Calculated properties

the reaction Ni(EtCp)2(g) + 14 H2O2(g) → Ni(s) + 14 CO2(g) + 23 H2(g); optB88-vdW//rev-vdW-DF2 (remark: this method missed its lab check, putting depositions too far uphill); electronic energy of reaction -36.38 eV; Gibbs free energy of reaction at 200 °C and 1 bar partial pressure of each gas -52.88 eV; Gibbs free energy of reaction at 300 °C and 1 bar partial pressure of each gas -55.42 eV; Gibbs free energy of reaction at 400 °C and 1 bar partial pressure of each gas -57.98 eV